Simulation summary

At the transition-state theory on r2SCAN+rVV10 level, the reaction [C4H9O3P]H* + MoCl5 → [C4H9O3P]MoCl4* + HCl at a full inhibitor layer of butylphosphonic acid (bound by BuPO3H2 + OH* → PC4H10O3* + H2O; 5.6 per nm²), less one molecule per cell, on Cu2O(100) with 5.6 bridging OH/nm² (model of native copper oxide) (1.43 nm² cell, gas at 10 Pa) (remark: not checked against measurements; from a constrained structure, not a true saddle; its electronic state is in doubt; the adsorbed precursor is ionized, so this holds only at about one per cell; the reference layer relaxed to a lower form; the true top may be higher; with estimated vibrations) shows a log10 of the net turnover frequency in s⁻¹ at 250 °C, neglecting competing reactions of -7.1, a log10 of the net turnover frequency in s⁻¹ at 400 °C, neglecting competing reactions of -5.7 and a log10 of the net turnover frequency in s⁻¹ at 550 °C, neglecting competing reactions of -4.8. According to RPBE//r2SCAN+rVV10, the reaction Cl(g) + H* → HCl(g) (abstraction by a radical) at a surface Si atom on Si(110)-H surface (1.25 nm² cell) (remark: r2SCAN+rVV10 missed its lab check on barriers; no saddle was found) has a ΔE‡_overall, largest rise from any state to a subsequent one, desorption step included of 0.02 eV. At the PBEsol on rescaled r2SCAN geometries level, a free-standing [111] nanowire (d = 0.99 nm) of Au in Fm-3m (31 atoms per repeat, 300 K, current along the wire) (remark: not checked against measurements) shows a Sharvin conductance of 7.87 G₀, a specific ballistic conductance Gb/A of 0.818 ×10¹⁵ S/m², a Sharvin conductance per unit area relative to the bulk value of 0.956 and a CRTA conductivity divided by the bulk value at identical τ of 0.586. At the a collision-limit estimate on ωB97M(2)//PBE0-D3(BJ) level, the gas-phase reaction TaF4Cl → TaF3Cl + F (remark: not checked against measurements) shows a common logarithm of an upper bound on the high-pressure-limit rate constant in s⁻¹ at 200 °C of -44.6, a common logarithm of an upper bound on the high-pressure-limit rate constant in s⁻¹ at 300 °C of -33.7 and a common logarithm of an upper bound on the high-pressure-limit rate constant in s⁻¹ at 400 °C of -26.0. At the r2SCAN+rVV10 level, α-PbO2-type TiO2 with 1 Sc for Ti and 1 V for Ti in 8 formula units (lowest arrangement found, stress-free, space group P1) (remark: not checked against measurements; the α-PbO2-type cell's phonons weren't tested) shows a min(a, b, c) of 4.564 angstrom, a median of the lattice constants a, b and c of 4.892 angstrom, a max(a, b, c) of 5.530 angstrom, a volume per f.u. of 30.86 Å^3 and a largest displacement magnitude u_max from ideal positions of 0.22 angstrom. At the r²SCAN level, interstitial C in alpha-Al2O3 in R-3c (net spin 1 μB at charge -1 and 0 μB at charge -2) (remark: such values missed their lab check) shows an emission linewidth at 0 K for hole capture by the -2 charge state of 0.68 eV. According to RPBE//rev-vdW-DF2, the reaction Ru(chd)* + O* → Ru* + cyclo[CH(O)CH2CH2CHCHCH]* on Ru(0001) (chd: 1,3-cyclohexadiene) (remark: this method puts whole depositions too far uphill) has a ΔE_rxn (species adsorbed separately) of 1.24 eV. At the r²SCAN level, an O atom (bonded to 3 In and 1 Zn; 2.87 Å from the defect) at interstitial H (charge +1; as a hydroxyl; nearest metals Ga at 2.3 Å, Zn at 2.5 Å, In at 2.7 Å, Ga at 2.7 Å and Zn at 2.8 Å) in amorphous phase of In-Ga-Zn-O with 2:1:1 cation stoichiometry (remark: such values missed their lab check; a learned potential made the glass) shows an electric quadrupole coupling constant C_Q of the O-17 nucleus of 2.43 MHz and a quadrupole asymmetry parameter η of 0.38. According to CCSD(T)//PBE0-D3(BJ), the gas-phase reaction WCp2H2 → WCp2 + H2 (remark: not checked against measurements; spin-orbit coupling is treated only roughly) has a reaction enthalpy ΔHr at T = 298 K of 183.1 kJ/mol. At the rev-vdW-DF2 level, on Mo(110), the step Mo(cyclo-CCHCHCHCHCH)(a) → Mo(a) + cyclo-CCHCHCHCHCH(a) (remark: this method missed its lab check) shows an activation energy from the adsorbed reactant of 0.58 eV. At the r2SCAN+rVV10 level, an individual Pt atom on the (111) surface of Ni (remark: this method missed its lab check on metal adatoms) shows an adsorption energy relative to the free atom (negative = bound) of -5.090 eV. At the RPBE on r2SCAN+rVV10 geometries level, Cu/1T-PtSe2 monolayer with one upper-face Se monovacancy (one Cu atom, no substrate) (remark: the same calculation in r2SCAN+rVV10 missed its lab check; the highest hop lies on one face, not in the crossing) shows a transition-state energy for penetration relative to the free atom of -1.21 eV and an energy of the penetration transition state referenced to the adatom on the pristine sheet of -0.01 eV. At the r2SCAN+rVV10 level, the band of the bend of OH bonded to Hf (one mode per cell) at the reacting site before the step O-H* + HfBr4 → O-HfBr3* + HBr on HfO2(-111) (monoclinic, hydroxylated, terminal OH 2.3/nm², bridging OH 2.3/nm²) (1.3 nm² cell) shows a contribution of the assigned motion to the band of 76 %. According to B2GP-PLYP-D3(BJ)//ωB97X-D3(BJ), the gas-phase dissociative ionization e⁻ + AlClBr → AlBr⁺ + Cl + 2 e⁻ (remark: not checked against measurements) has a thermochemical threshold at 0 K of 11.96 eV. At the B2GP-PLYP-D3(BJ)//ωB97X-D3(BJ) level, the gas-phase dissociative ionization e⁻ + Hf(MeCp)2Me(OMe) → Hf(MeCp)2Me + OCH3⁺ (rearranged) + 2 e⁻ (remark: not checked against measurements) shows a thermochemical threshold at 0 K of 11.91 eV. At the DD-PBE0 level, O interstitial in low-density amorphous InGaZnO4 (4.75 g/cm³) (at a site where it rests at charge 0 as a peroxide ion, with O bonded to Zn at 1.92 Å, In at 2.20 Å, and O bonded to In at 2.14 Å, In at 2.31 Å) (remark: a learned potential made the glass; not checked against measurements, and a related check on crystals missed; a single hole may be bound too weakly; one site in one model; includes a lasting rearrangement of the glass) shows an effective correlation energy U_eff of -0.93 eV. At the LDA level, ZrO2 (Pca2₁) doped with Ti at 6.25% of the cation sublattice (clamped to the polar phase's (111) plane at +2% biaxial strain, in its own lowest orientation, one quasi-random Zr30Ti2O64 cell) (remark: not checked against measurements) shows a ΔE relative to the polar Pca2_1 film of 0.0 meV per formula unit. At the r2SCAN ΔSCF on r2SCAN+rVV10 geometries level, a Br atom (bonded to Br, and to N of the surface; accepting an H bond from N) of intact adsorbed Br2 on β-Si3N4(0001) with 6.0 NH2 and 6.0 NH per nm² (coverage 0.67 per nm²) (remark: not checked against measurements; less sure, as electrons probably drifted into a level that the hole pulls down) shows a Br 3d5/2 binding energy minus that of Br bonded to Br in gaseous Br2 of -3.64 eV and a core-hole screening component of the Br 3d5/2 XPS shift relative to Br-bonded Br in gaseous Br2 of -2.07 eV. At the r2SCAN-D4//ωB97X-D3(BJ) level, gaseous Pd(OH)2 (name: dihydroxopalladium) (remark: not checked against measurements) shows a vertical ionization energy of 9.78 eV, an adiabatic ionisation energy of 9.44 eV, an EA_v of 2.09 eV, an adiabatic electron affinity of 2.27 eV and a VDE of the anion of 2.39 eV. At the r²SCAN level, Mo on Si's site in a stack of amorphous SiO2 between Mo(110) electrodes with 1.8 more O per nm² (9.1 Å from the electrode's outer plane at interface 1, in the amorphous SiO2, at a site bonded to 4 O, 8.9×10¹³ per cm²) (remark: one site in one model) shows a charge state q(EF = EF,electrode) of 0.00 e, a number of electrons transferred from the defect to the electrode (Bader) of -0.05, a Bader charge on Mo of 2.29 e and a shortest bond distance from the Mo atom, to a neighboring O of 1.88 angstrom. At the HSE06 (partly with r2SCAN force constants) + T-matrix and Boltzmann transport level, a Hf substitutional in Si (neutral, Hf relaxed off the site, 1e20 defects/cm³) (remark: the same calculation in r2SCAN missed its lab check; from a small supercell, whose images affect the defect strongly) shows an avg. phonon-defect scattering rate (ΔM only, f = 1 THz) of 0.99 ns⁻¹, an avg. phonon-defect scattering rate (ΔM only, f = 1.5 THz) of 8.4 ns⁻¹, an avg. phonon-defect scattering rate (ΔM only, f = 2 THz) of 80 ns⁻¹, an avg. phonon-defect scattering rate (ΔM only, f = 3 THz) of 190 ns⁻¹, an avg. phonon-defect scattering rate (ΔM only, f = 4 THz) of 78 ns⁻¹ and an avg. phonon-defect scattering rate (ΔM only, f = 6 THz) of 72 ns⁻¹. According to ωB97M-V//ωB97X-D3(BJ), TeOCl⁻(g) → TeCl⁻(g) + O(g) (remark: not checked against measurements; a ground state's spin is unsure) has a dissociation energy at 0 K of 3.39 eV. At the r²SCAN level, a F-for-O substitution in MgO (charge +1, atom: Mg with 5 O at 2.01 to 2.08 Å and 1 F at 2.21 Å, 2.2 Å from the defect) shows a ground-state partial charge on magnesium from Bader analysis of 1.67 e and a Mg Bader charge variation ΔQ with respect to the perfect lattice of 0.00 e. At the dielectric-dependent range-separated hybrid r2SCAN level, Fe_Pt in free-standing monolayer 1T-PtSe2 (remark: such values missed their lab check) shows a (1+/0) CTL above the VBM of 0.30 eV, a (1+/0) CTL below the CBM of 2.17 eV, an absolute (+1/0) transition level (vacuum level = 0) of -6.14 eV, a (0/1−) CTL above the VBM of 1.54 eV, a (0/1−) CTL below the CBM of 0.93 eV and an absolute (0/-1) transition level (vacuum level = 0) of -4.90 eV. According to r2SCAN on r2SCAN+rVV10 geometries, the reaction Ti-O + NH3 → Ti-NH2 + H-O of one molecule with one Ti-O bond in TiO2 with an amorphous structure (at one 1.78 Å bond picked for a low transition state, with the attacked Ti bonded to 5 O, and the leaving O to 2 Ti at an angle of 131° to the bond) (remark: barely checked against measurements; a learned potential made the glass; other bonds change too; probably about 0.2 eV too low, to judge by coupled cluster on molecules; the search is unsure in glasses with a metal; the attacked bond doesn't fully break) has a ΔE‡ (relative to the separated gas molecule and glass) of 0.82 eV and an activation energy Ea from the lowest-energy pre-reaction state at the bond of 1.07 eV. At the r2SCAN on r2SCAN+rVV10 geometries level, a C atom (bonded to 3 H and C; one of 2 alike) of intact adsorbed acetone on clean NiAl(110) surface (coverage 1.08 per nm²) shows an initial-state Bader charge of C (no core hole) of 0.01 e, an atoms-in-molecules (AIM) charge on C with the core vacancy present and its charge counted of -1.11 e and a screening electrons gained by the adsorbate with the core hole (Bader count, which overstates charge transfer) of 0.50. At the HSE06 on r2SCAN geometries level, SiGe (F-43m) with Tl on 6.25% of the Si sites (1.5×10²¹ cm⁻³) (ordered alloy, periodic array of neutral dopants, at the undoped r2SCAN lattice, no spin-orbit coupling) (remark: not checked against measurements) shows a free holes per dopant of 1 and a calculated energy gap of the pure host crystal of 1.091 eV. At the HSE06 + Boltzmann transport with a constant mean free path level, YPtGe in Pnma (r2SCAN structure, axes b < a < c) (remark: not checked against measurements) shows a relative resistivity change in a transverse magnetic field (orbital effect, averaged over three axes, B times mean free path of 100 T nm) of 2.3 %, a relative resistivity change in a transverse magnetic field (orbital effect, averaged over three axes, B times mean free path of 1000 T nm) of 48 %, an orbital LMR at B × MFP = 100 T nm (mean of three axes) of 1.4 % and an orbital LMR at B × MFP = 1000 T nm (mean of three axes) of 25 %. At the r2SCAN+rVV10//rev-vdW-DF2 level, the reaction Ti(C6H6)2(g) + 9/2 [AlH(CH3)2]2(g) → Al3Ti(s) + 6 Al(CH3)3(g) + 2 C6H6(g) + 9/2 H2(g) (remark: this method missed its lab check, putting depositions too far uphill) shows a ΔE_elec of reaction of 1.77 eV, a reaction Gibbs energy at 200 °C with all gaseous species at partial pressures of 1 bar of -3.16 eV, a reaction Gibbs energy at 300 °C with all gaseous species at partial pressures of 1 bar of -4.11 eV and a reaction Gibbs energy at 400 °C with all gaseous species at partial pressures of 1 bar of -5.06 eV. According to r²SCAN, interstitial Si in bixbyite In2O3 in Ia-3 (in the lowest form on its migration path) (remark: not checked against measurements) has a minimum eigenvalue of the elastic dipole tensor P(q = +4), electron chemical potential at the VBM (positive for a defect that expands the host) of 24.6 eV, an intermediate principal value of the elastic dipole tensor (positive = expansive) for charge state +4, Fermi level at the VBM of 27.5 eV and a most positive principal value of the elastic dipole tensor for charge state +4, Fermi level pinned at the VBM (positive for an expansive defect) of 32.2 eV. At the HSE06 on r2SCAN geometries level, an extra antimony atom in porous organosilicate glass (SiCOH) with a 2:3 methyl-to-Si ratio (mean over cells' lowest sites) (remark: not checked against measurements; the glass is a bond-switching model) shows a (2+/1+) CTL above the VBM of 0.96 eV, a (1+/0) CTL above the VBM of 3.06 eV and a (0/1−) CTL above the VBM of 5.49 eV. At the r²SCAN level, (Mg, Ti)-codoped w-GaN with Mg on 8.33% and Ti on 8.33% of cation sites ((0001) film at -2% biaxial strain, one quasi-random Ga40Mg4Ti4N48 cell) (remark: not checked against measurements) shows a vL along c at constant D of 8.17 km s⁻¹.